Simulation summary

orthorhombic La3BC2N(201) slab (space group Cmcm, orthorhombic) by DFT-r2SCAN -> surface energy per unit area 0.9 J/m²
Hf7B10N2 (space group P-6m2) by DFT-r2SCAN -> shear modulus 224 GPa, Young's modulus 522 GPa